Simulation summary

Formula, Space group, Method, Remark, Density [g/cm³]
ZrBaGeO₅, C2/c, DFT (r2SCAN), elastically unstable, 5.26
In₂Ca₂O₅, Ima2, DFT (r2SCAN), -, 5.08